Simulation summary

Nb2IrAu (P4/mmm, no. 123) / r2SCAN / modulus of elasticity in shear 94.5 GPa / E 248 GPa / Poisson's ratio σ 0.31 / density 14.4 g/cm³ / bulk modulus B 223 GPa / AU 1.0
La4Ni3Rh (Pmm2, no. 25) / r2SCAN / lanthanum 5d density of states at the Fermi energy per eV per lanthanum atom 0.78 / lanthanum 4f density of states at the Fermi energy per eV per lanthanum atom 0.073 / nickel 3d density of states at the Fermi energy per eV per nickel atom 0.29 / rhodium 4d density of states at the Fermi energy per eV per rhodium atom 0.21
NH4BeF3 (P2_1/c, no. 14) / HSE06 / theoretical bandgap 9.19 eV
SrVHTeO6 (P2_1/c, no. 14) / r2SCAN / compression modulus 48 GPa